DFT results

Al(CH3)Cl2 adsorbed on Al/Ir-terminated IrAl(110) / rev-vdW-DF2 / minimum adsorbate–surface Al–Ir distance 2.47 Å / shortest bond from adsorbate Al to surface Al 3.03 Å / minimum adsorbate–surface Cl–Ir distance 2.54 Å / minimum adsorbate–surface Cl–Al distance 2.44 Å / Al–C bond distance in the adsorbate 1.95 Å / C–H bond distance in the adsorbate 1.10 Å